Relaxed structures from a DFT study of the reaction OH* + N2H4 → NHNH2* + H2O (surface group's replacement) on hydroxylated rutile SnO2(110), with 4.7 terminal OH and 4.7 bridging OH per nm²

They can include metastable forms and reference structures, such as a clean host or a free molecule. Learned potentials proposed many of the starting structures, and made any amorphous part.

A slab (H26N2O107Sn48), relaxed in r2SCAN+rVV10 with the first 90 atoms held:
183
Lattice="11.7086 0 0 4.0184 10.9974 0 0 0 30" pbc="T T F"
H 0.828 0.143 6.003
H 3.453 1.976 6.006
H 6.062 3.806 6
H 8.692 5.643 6.003
H 11.317 7.475 6.007
H 13.927 9.304 6.001
O 2.922 1.295 6.444
O 5.537 3.125 6.444
O 8.164 4.962 6.444
O 10.786 6.794 6.445
O 13.402 8.622 6.445
O 4.319 10.459 6.444
H 6.565 1.755 6.693
H 9.187 3.588 6.692
H 11.807 5.422 6.694
H 2.718 7.256 6.695
H 5.341 9.089 6.694
H 7.963 10.921 6.693
O 7.095 1.01 7.107
O 9.716 2.843 7.107
O 12.337 4.676 7.109
O 3.249 6.51 7.108
O 5.871 8.343 7.108
O 8.492 10.176 7.108
O 9.669 0.12 8.24
O 12.29 1.953 8.241
O 3.202 3.786 8.242
O 5.824 5.619 8.24
O 8.445 7.452 8.241
O 11.066 9.284 8.242
Sn 2.659 1.777 8.392
Sn 5.279 3.61 8.392
Sn 7.901 5.443 8.391
Sn 10.522 7.275 8.392
Sn 13.143 9.109 8.392
Sn 4.056 10.942 8.392
Sn 8.5 1.793 8.464
Sn 11.122 3.626 8.466
Sn 2.034 5.459 8.466
Sn 4.655 7.292 8.465
Sn 7.277 9.125 8.466
Sn 9.898 10.958 8.466
O 4.719 1.633 8.638
O 7.339 3.466 8.635
O 9.961 5.299 8.638
O 12.582 7.132 8.639
O 3.494 8.965 8.635
O 6.116 10.798 8.637
O 7.262 0.776 9.745
O 9.883 2.609 9.745
O 12.504 4.442 9.746
O 3.417 6.274 9.745
O 6.038 8.107 9.745
O 8.659 9.94 9.746
O 11.658 0.071 10.449
O 2.571 1.904 10.45
O 5.192 3.738 10.449
O 7.813 5.571 10.449
O 10.434 7.403 10.45
O 13.055 9.236 10.45
Sn 1.314 0.911 11.747
O 5.114 1.058 11.712
Sn 3.936 2.744 11.747
O 7.735 2.891 11.712
Sn 6.556 4.577 11.747
O 10.356 4.724 11.713
Sn 9.178 6.41 11.747
O 12.977 6.557 11.713
Sn 11.799 8.243 11.747
O 3.89 8.39 11.713
Sn 14.42 10.076 11.748
O 6.511 10.223 11.714
Sn 7.173 0.905 11.802
Sn 9.794 2.737 11.802
Sn 12.415 4.57 11.802
Sn 3.328 6.403 11.802
Sn 5.949 8.236 11.802
Sn 8.57 10.069 11.803
O 9.226 0.759 11.857
O 11.847 2.592 11.857
O 2.76 4.425 11.857
O 5.381 6.258 11.858
O 8.002 8.091 11.858
O 10.623 9.924 11.857
O 2.657 1.782 13.054
O 5.278 3.615 13.054
O 7.899 5.448 13.054
O 10.52 7.281 13.055
O 13.141 9.114 13.055
O 4.054 10.947 13.054
O 7.118 0.981 13.847
O 9.739 2.815 13.846
O 12.363 4.648 13.847
O 3.278 6.461 13.846
O 5.905 8.298 13.843
O 8.533 10.135 13.845
O 9.638 0.167 15.028
O 12.262 2.001 15.031
Sn 11.695 0.018 15.101
Sn 2.6 1.846 15.113
Sn 5.226 3.681 15.098
O 3.171 3.826 15.063
Sn 7.851 5.516 15.101
O 5.797 5.661 15.05
Sn 4.618 7.34 15.138
Sn 10.476 7.352 15.097
O 8.419 7.495 15.052
Sn 7.246 9.179 15.139
Sn 13.101 9.189 15.114
O 11.046 9.333 15.062
Sn 5.847 0.015 15.155
O 4.662 1.696 15.193
Sn 8.467 1.845 15.15
O 7.286 3.532 15.196
Sn 11.087 3.677 15.151
O 9.907 5.365 15.195
Sn 13.707 5.512 15.157
O 12.535 7.202 15.192
O 3.447 9.022 15.171
O 6.069 10.856 15.17
O 12.441 4.529 16.446
O 5.981 8.185 16.435
O 8.602 10.017 16.447
O 7.204 0.866 16.452
O 9.827 2.685 16.452
O 3.369 6.358 16.454
O 11.616 0.121 17.128
O 2.498 1.931 17.176
O 5.137 3.8 17.156
O 7.757 5.644 17.166
O 10.399 7.476 17.151
O 13.058 9.318 17.182
O 5.067 1.123 18.268
O 7.7 2.973 18.304
O 10.288 4.786 18.281
O 12.931 6.622 18.259
O 6.482 10.266 18.322
Sn 3.878 2.778 18.424
Sn 6.515 4.615 18.431
Sn 9.157 6.46 18.424
Sn 11.786 8.306 18.423
O 3.864 8.428 18.358
Sn 1.236 0.925 18.501
Sn 7.116 0.983 18.506
Sn 9.759 2.793 18.511
Sn 12.359 4.649 18.498
Sn 3.277 6.461 18.512
Sn 5.908 8.297 18.465
Sn 8.531 10.134 18.501
Sn 14.431 10.153 18.511
O 11.828 2.662 18.636
O 2.726 4.459 18.641
O 7.986 8.116 18.649
O 10.6 9.966 18.644
O 9.164 0.807 18.678
O 5.363 6.291 18.68
O 2.687 1.751 19.814
O 5.286 3.576 19.79
O 7.903 5.441 19.822
O 10.555 7.253 19.784
O 13.156 9.07 19.819
O 4.063 10.936 19.775
H 3.203 1.011 20.232
H 5.792 2.818 20.206
H 11.093 6.513 20.195
H 13.668 8.326 20.238
H 8.396 4.737 20.298
O 6.694 1.357 20.461
O 9.562 3.213 20.487
O 12.118 5.144 20.452
O 2.977 6.853 20.48
O 8.196 10.502 20.468
N 5.844 8.672 20.641
H 2.373 6.189 20.847
H 5.09 9.363 20.753
H 7.5 1.569 20.947
H 11.553 4.48 20.872
H 6.709 9.173 20.879
H 9.019 10.778 20.896
H 9.87 2.492 21.045
H 6.355 6.902 21.369
H 4.751 7.187 21.367
N 5.656 7.604 21.6

A slab (H26N2O107Sn48), relaxed in r2SCAN+rVV10 with the first 90 atoms held:
183
Lattice="11.7086 0 0 4.0184 10.9974 0 0 0 30" pbc="T T F"
H 0.828 0.143 6.003
H 3.453 1.976 6.006
H 6.062 3.806 6
H 8.692 5.643 6.003
H 11.317 7.475 6.007
H 13.927 9.304 6.001
O 2.922 1.295 6.444
O 5.537 3.125 6.444
O 8.164 4.962 6.444
O 10.786 6.794 6.445
O 13.402 8.622 6.445
O 4.319 10.459 6.444
H 6.565 1.755 6.693
H 9.187 3.588 6.692
H 11.807 5.422 6.694
H 2.718 7.256 6.695
H 5.341 9.089 6.694
H 7.963 10.921 6.693
O 7.095 1.01 7.107
O 9.716 2.843 7.107
O 12.337 4.676 7.109
O 3.249 6.51 7.108
O 5.871 8.343 7.108
O 8.492 10.176 7.108
O 9.669 0.12 8.24
O 12.29 1.953 8.241
O 3.202 3.786 8.242
O 5.824 5.619 8.24
O 8.445 7.452 8.241
O 11.066 9.284 8.242
Sn 2.659 1.777 8.392
Sn 5.279 3.61 8.392
Sn 7.901 5.443 8.391
Sn 10.522 7.275 8.392
Sn 13.143 9.109 8.392
Sn 4.056 10.942 8.392
Sn 8.5 1.793 8.464
Sn 11.122 3.626 8.466
Sn 2.034 5.459 8.466
Sn 4.655 7.292 8.465
Sn 7.277 9.125 8.466
Sn 9.898 10.958 8.466
O 4.719 1.633 8.638
O 7.339 3.466 8.635
O 9.961 5.299 8.638
O 12.582 7.132 8.639
O 3.494 8.965 8.635
O 6.116 10.798 8.637
O 7.262 0.776 9.745
O 9.883 2.609 9.745
O 12.504 4.442 9.746
O 3.417 6.274 9.745
O 6.038 8.107 9.745
O 8.659 9.94 9.746
O 11.658 0.071 10.449
O 2.571 1.904 10.45
O 5.192 3.738 10.449
O 7.813 5.571 10.449
O 10.434 7.403 10.45
O 13.055 9.236 10.45
Sn 1.314 0.911 11.747
O 5.114 1.058 11.712
Sn 3.936 2.744 11.747
O 7.735 2.891 11.712
Sn 6.556 4.577 11.747
O 10.356 4.724 11.713
Sn 9.178 6.41 11.747
O 12.977 6.557 11.713
Sn 11.799 8.243 11.747
O 3.89 8.39 11.713
Sn 14.42 10.076 11.748
O 6.511 10.223 11.714
Sn 7.173 0.905 11.802
Sn 9.794 2.737 11.802
Sn 12.415 4.57 11.802
Sn 3.328 6.403 11.802
Sn 5.949 8.236 11.802
Sn 8.57 10.069 11.803
O 9.226 0.759 11.857
O 11.847 2.592 11.857
O 2.76 4.425 11.857
O 5.381 6.258 11.858
O 8.002 8.091 11.858
O 10.623 9.924 11.857
O 2.657 1.782 13.054
O 5.278 3.615 13.054
O 7.899 5.448 13.054
O 10.52 7.281 13.055
O 13.141 9.114 13.055
O 4.054 10.947 13.054
O 7.119 0.981 13.848
O 9.74 2.813 13.847
O 12.363 4.647 13.847
O 3.278 6.461 13.845
O 5.905 8.299 13.843
O 8.531 10.136 13.845
O 9.637 0.167 15.033
O 12.263 2.001 15.033
O 8.42 7.497 15.05
Sn 11.695 0.018 15.101
Sn 2.6 1.846 15.117
Sn 5.225 3.681 15.098
O 3.171 3.824 15.063
Sn 7.851 5.515 15.097
O 5.796 5.661 15.05
Sn 4.617 7.34 15.137
Sn 10.476 7.353 15.098
Sn 7.248 9.179 15.138
Sn 13.1 9.189 15.114
O 11.046 9.333 15.059
Sn 5.847 0.015 15.15
O 4.66 1.695 15.2
Sn 8.467 1.846 15.157
O 7.284 3.53 15.189
Sn 11.087 3.677 15.152
O 9.91 5.367 15.192
Sn 13.706 5.511 15.157
O 12.535 7.202 15.195
O 3.445 9.022 15.169
O 6.071 10.857 15.172
O 12.447 4.523 16.448
O 5.979 8.194 16.433
O 7.196 0.858 16.454
O 9.828 2.69 16.452
O 3.368 6.356 16.451
O 8.607 10.016 16.451
O 11.624 0.118 17.125
O 2.499 1.931 17.189
O 5.136 3.796 17.155
O 7.761 5.641 17.151
O 10.396 7.487 17.155
O 13.051 9.32 17.182
O 5.056 1.107 18.317
O 7.68 2.964 18.26
O 10.302 4.791 18.268
O 12.932 6.618 18.263
O 3.856 8.429 18.341
O 6.493 10.277 18.345
Sn 3.885 2.78 18.427
Sn 6.521 4.622 18.424
Sn 9.155 6.453 18.421
Sn 11.79 8.301 18.425
Sn 1.229 0.927 18.506
Sn 7.123 0.988 18.509
Sn 9.748 2.805 18.514
Sn 12.363 4.644 18.502
Sn 3.279 6.461 18.509
Sn 5.9 8.304 18.46
Sn 8.536 10.118 18.503
Sn 14.429 10.158 18.508
O 9.174 0.815 18.646
O 2.73 4.458 18.641
O 7.98 8.106 18.635
O 11.816 2.661 18.65
O 5.363 6.295 18.663
O 10.609 9.97 18.69
O 2.672 1.783 19.829
O 5.292 3.587 19.789
O 7.92 5.422 19.801
O 10.551 7.258 19.791
O 13.158 9.069 19.82
O 4.074 10.915 19.769
H 5.829 2.853 20.208
H 8.455 4.667 20.201
H 11.082 6.515 20.204
H 13.677 8.329 20.237
H 3.159 1.104 20.335
O 6.909 1.517 20.463
O 9.463 3.315 20.455
O 12.123 5.143 20.456
O 2.991 6.857 20.478
O 8.248 10.366 20.508
N 5.821 8.645 20.632
H 2.38 6.197 20.844
H 6.668 9.188 20.849
H 5.039 9.297 20.764
H 8.924 2.634 20.885
H 11.612 4.457 20.909
H 6.457 0.833 20.969
H 8.942 9.943 21.024
H 6.413 6.876 21.309
H 4.804 7.118 21.374
N 5.705 7.556 21.579

A slab (H26N2O107Sn48), relaxed in r2SCAN+rVV10 with the first 90 atoms held:
183
Lattice="11.7086 0 0 4.0184 10.9974 0 0 0 30" pbc="T T F"
H 0.828 0.143 6.003
H 3.453 1.976 6.006
H 6.062 3.806 6
H 8.692 5.643 6.003
H 11.317 7.475 6.007
H 13.927 9.304 6.001
O 2.922 1.295 6.444
O 5.537 3.125 6.444
O 8.164 4.962 6.444
O 10.786 6.794 6.445
O 13.402 8.622 6.445
O 4.319 10.459 6.444
H 6.565 1.755 6.693
H 9.187 3.588 6.692
H 11.807 5.422 6.694
H 2.718 7.256 6.695
H 5.341 9.089 6.694
H 7.963 10.921 6.693
O 7.095 1.01 7.107
O 9.716 2.843 7.107
O 12.337 4.676 7.109
O 3.249 6.51 7.108
O 5.871 8.343 7.108
O 8.492 10.176 7.108
O 9.669 0.12 8.24
O 12.29 1.953 8.241
O 3.202 3.786 8.242
O 5.824 5.618 8.24
O 8.445 7.452 8.241
O 11.066 9.284 8.242
Sn 2.659 1.777 8.392
Sn 5.279 3.61 8.392
Sn 7.901 5.443 8.391
Sn 10.522 7.275 8.392
Sn 13.143 9.109 8.392
Sn 4.056 10.942 8.392
Sn 8.5 1.793 8.464
Sn 11.122 3.626 8.466
Sn 2.034 5.459 8.466
Sn 4.655 7.292 8.465
Sn 7.277 9.125 8.466
Sn 9.898 10.958 8.466
O 4.719 1.633 8.638
O 7.339 3.466 8.635
O 9.961 5.299 8.638
O 12.582 7.132 8.638
O 3.494 8.965 8.635
O 6.116 10.798 8.637
O 7.262 0.776 9.745
O 9.883 2.609 9.745
O 12.504 4.442 9.746
O 3.417 6.274 9.746
O 6.038 8.107 9.745
O 8.659 9.94 9.746
O 11.658 0.071 10.449
O 2.571 1.904 10.45
O 5.192 3.738 10.449
O 7.813 5.57 10.449
O 10.434 7.403 10.45
O 13.056 9.236 10.45
Sn 1.314 0.911 11.747
O 5.114 1.058 11.712
Sn 3.936 2.744 11.747
O 7.735 2.891 11.712
Sn 6.556 4.577 11.747
O 10.356 4.724 11.713
Sn 9.178 6.41 11.747
O 12.977 6.557 11.713
Sn 11.799 8.243 11.747
O 3.89 8.39 11.713
Sn 14.42 10.076 11.748
O 6.511 10.223 11.714
Sn 7.173 0.904 11.802
Sn 9.794 2.737 11.802
Sn 12.415 4.57 11.802
Sn 3.328 6.403 11.802
Sn 5.949 8.236 11.802
Sn 8.57 10.069 11.802
O 9.226 0.759 11.857
O 11.847 2.592 11.857
O 2.76 4.425 11.858
O 5.381 6.258 11.858
O 8.002 8.091 11.858
O 10.623 9.924 11.857
O 2.657 1.782 13.054
O 5.278 3.615 13.054
O 7.899 5.448 13.054
O 10.52 7.28 13.054
O 13.141 9.114 13.054
O 4.054 10.947 13.054
O 7.121 0.978 13.846
O 9.742 2.811 13.848
O 12.364 4.645 13.848
O 3.281 6.467 13.847
O 5.906 8.3 13.848
O 8.527 10.132 13.846
O 9.641 0.165 15.037
O 12.262 2.001 15.034
Sn 11.697 0.019 15.099
Sn 2.601 1.848 15.112
Sn 5.226 3.679 15.098
O 3.172 3.829 15.059
Sn 7.851 5.515 15.098
O 5.796 5.66 15.051
Sn 4.623 7.342 15.146
Sn 10.474 7.351 15.096
O 8.418 7.495 15.053
Sn 13.1 9.186 15.106
O 11.046 9.33 15.059
Sn 5.845 0.013 15.15
O 4.661 1.695 15.19
Sn 8.468 1.845 15.154
O 7.286 3.53 15.189
Sn 11.088 3.678 15.154
O 9.91 5.365 15.189
Sn 13.708 5.513 15.153
O 12.534 7.2 15.19
O 3.447 9.025 15.181
Sn 7.243 9.177 15.154
O 6.068 10.859 15.174
O 7.206 0.856 16.446
O 8.608 10.016 16.448
O 9.83 2.689 16.454
O 12.449 4.529 16.452
O 3.359 6.369 16.454
O 5.976 8.185 16.455
O 11.618 0.13 17.133
O 10.404 7.465 17.15
O 2.495 1.949 17.176
O 5.133 3.795 17.152
O 7.765 5.635 17.154
O 13.052 9.301 17.172
O 5.062 1.117 18.261
O 7.685 2.957 18.27
O 10.307 4.785 18.281
O 12.94 6.623 18.289
O 6.468 10.268 18.281
Sn 3.886 2.777 18.428
Sn 6.52 4.612 18.422
Sn 9.155 6.452 18.423
Sn 11.774 8.301 18.421
O 3.864 8.439 18.41
Sn 1.248 0.927 18.496
Sn 7.117 0.982 18.502
Sn 9.751 2.802 18.515
Sn 12.367 4.642 18.507
Sn 3.287 6.459 18.506
Sn 5.924 8.299 18.507
Sn 8.527 10.139 18.503
Sn 14.412 10.159 18.471
O 9.174 0.81 18.646
O 5.353 6.275 18.643
O 8.004 8.121 18.631
O 10.603 9.967 18.644
O 11.822 2.652 18.659
O 2.734 4.462 18.66
O 2.696 1.735 19.814
O 5.299 3.568 19.789
O 7.916 5.421 19.797
O 10.556 7.247 19.787
O 13.146 9.084 19.814
O 4.05 10.925 19.774
H 3.235 0.989 20.21
H 5.826 2.82 20.199
H 8.446 4.672 20.205
H 11.088 6.506 20.2
H 13.641 8.321 20.206
O 6.847 1.445 20.459
O 9.468 3.289 20.463
O 12.13 5.126 20.467
O 2.997 6.873 20.496
O 8.272 10.585 20.461
N 6.036 8.491 20.638
H 4.449 9.781 20.704
H 7.683 9.898 20.82
H 6.303 0.762 20.878
H 8.926 2.608 20.885
H 11.6 4.444 20.903
H 2.417 6.202 20.889
H 6.246 7.562 21.002
H 4.048 8.134 21.143
N 4.771 8.881 21.234
H 4.913 9.113 22.215

A slab (H26N2O107Sn48), relaxed in r2SCAN+rVV10 with the first 90 atoms held:
183
Lattice="11.7086 0 0 4.0184 10.9974 0 0 0 30" pbc="T T F"
H 0.828 0.143 6.003
H 3.453 1.976 6.006
H 6.062 3.806 6
H 8.692 5.643 6.003
H 11.317 7.475 6.007
H 13.927 9.304 6.001
O 2.922 1.295 6.444
O 5.537 3.125 6.444
O 8.164 4.962 6.444
O 10.786 6.794 6.445
O 13.402 8.622 6.445
O 4.319 10.459 6.444
H 6.565 1.755 6.693
H 9.187 3.588 6.692
H 11.807 5.422 6.694
H 2.718 7.256 6.695
H 5.341 9.089 6.694
H 7.963 10.921 6.693
O 7.095 1.01 7.107
O 9.716 2.843 7.107
O 12.337 4.676 7.109
O 3.249 6.51 7.108
O 5.871 8.343 7.108
O 8.492 10.176 7.108
O 9.669 0.12 8.24
O 12.29 1.953 8.241
O 3.202 3.786 8.242
O 5.824 5.619 8.24
O 8.445 7.452 8.241
O 11.066 9.284 8.242
Sn 2.659 1.777 8.392
Sn 5.279 3.61 8.392
Sn 7.901 5.443 8.391
Sn 10.522 7.275 8.392
Sn 13.143 9.109 8.392
Sn 4.056 10.942 8.392
Sn 8.5 1.793 8.464
Sn 11.122 3.626 8.466
Sn 2.034 5.459 8.466
Sn 4.655 7.292 8.465
Sn 7.277 9.125 8.466
Sn 9.898 10.958 8.466
O 4.719 1.633 8.638
O 7.339 3.466 8.635
O 9.961 5.299 8.638
O 12.582 7.132 8.639
O 3.494 8.965 8.635
O 6.116 10.798 8.637
O 7.262 0.776 9.745
O 9.883 2.609 9.745
O 12.504 4.442 9.746
O 3.417 6.274 9.745
O 6.038 8.107 9.745
O 8.659 9.94 9.746
O 11.658 0.071 10.449
O 2.571 1.904 10.45
O 5.192 3.738 10.449
O 7.813 5.571 10.449
O 10.434 7.403 10.45
O 13.055 9.236 10.45
Sn 1.314 0.911 11.747
O 5.114 1.058 11.712
Sn 3.936 2.744 11.747
O 7.735 2.891 11.712
Sn 6.556 4.577 11.747
O 10.356 4.724 11.713
Sn 9.178 6.41 11.747
O 12.977 6.557 11.713
Sn 11.799 8.243 11.747
O 3.89 8.39 11.713
Sn 14.42 10.076 11.748
O 6.511 10.223 11.714
Sn 7.173 0.905 11.802
Sn 9.794 2.737 11.802
Sn 12.415 4.57 11.802
Sn 3.328 6.403 11.802
Sn 5.949 8.236 11.802
Sn 8.57 10.069 11.803
O 9.226 0.759 11.857
O 11.847 2.592 11.857
O 2.76 4.425 11.857
O 5.381 6.258 11.858
O 8.002 8.091 11.858
O 10.623 9.924 11.857
O 2.657 1.782 13.054
O 5.278 3.615 13.054
O 7.899 5.448 13.054
O 10.52 7.281 13.055
O 13.141 9.114 13.055
O 4.054 10.947 13.054
O 7.119 0.981 13.848
O 9.74 2.813 13.847
O 12.363 4.647 13.847
O 3.277 6.46 13.845
O 5.905 8.298 13.843
O 8.532 10.136 13.845
O 9.637 0.167 15.033
O 12.263 2 15.033
O 5.796 5.661 15.05
O 8.42 7.496 15.049
Sn 11.696 0.018 15.1
Sn 2.6 1.846 15.117
Sn 5.226 3.681 15.098
O 3.171 3.824 15.063
Sn 7.852 5.515 15.097
Sn 4.617 7.34 15.137
Sn 10.476 7.353 15.098
Sn 7.248 9.179 15.137
Sn 13.101 9.189 15.114
O 11.046 9.332 15.059
Sn 5.847 0.014 15.15
O 4.66 1.695 15.2
Sn 8.467 1.845 15.157
O 7.285 3.53 15.188
Sn 11.087 3.677 15.152
O 9.91 5.367 15.192
Sn 13.706 5.511 15.157
O 12.535 7.202 15.195
O 3.446 9.022 15.168
O 6.072 10.856 15.172
O 12.447 4.523 16.448
O 5.979 8.194 16.433
O 7.196 0.858 16.454
O 9.828 2.69 16.452
O 3.369 6.356 16.452
O 8.607 10.016 16.451
O 11.625 0.117 17.125
O 2.499 1.93 17.19
O 5.137 3.796 17.155
O 7.762 5.64 17.151
O 10.396 7.487 17.155
O 13.052 9.319 17.182
O 5.056 1.106 18.318
O 7.681 2.963 18.259
O 10.302 4.791 18.268
O 12.932 6.617 18.263
O 3.857 8.428 18.341
O 6.494 10.276 18.345
Sn 3.886 2.78 18.426
Sn 6.521 4.621 18.424
Sn 9.155 6.452 18.421
Sn 11.791 8.3 18.425
Sn 1.23 0.926 18.506
Sn 7.124 0.987 18.508
Sn 9.749 2.804 18.514
Sn 12.363 4.643 18.503
Sn 3.28 6.461 18.509
Sn 5.9 8.304 18.459
Sn 8.536 10.118 18.503
Sn 14.43 10.157 18.508
O 9.174 0.814 18.646
O 2.731 4.458 18.641
O 7.979 8.105 18.634
O 11.817 2.661 18.651
O 5.364 6.295 18.665
O 10.609 9.969 18.689
O 2.673 1.782 19.829
O 5.293 3.585 19.789
O 7.921 5.42 19.802
O 10.55 7.258 19.79
O 13.159 9.068 19.819
O 4.075 10.913 19.769
H 5.83 2.85 20.206
H 8.456 4.664 20.201
H 11.08 6.515 20.205
H 13.677 8.328 20.236
H 3.16 1.103 20.335
O 6.909 1.515 20.463
O 9.463 3.313 20.456
O 12.123 5.143 20.456
O 2.992 6.857 20.479
O 8.249 10.363 20.507
N 5.826 8.648 20.632
H 2.382 6.197 20.845
H 6.675 9.19 20.847
H 5.044 9.3 20.766
H 8.925 2.632 20.886
H 11.614 4.457 20.91
H 6.451 0.834 20.967
H 8.945 9.943 21.023
H 6.42 6.879 21.3
H 4.811 7.123 21.378
N 5.715 7.559 21.578
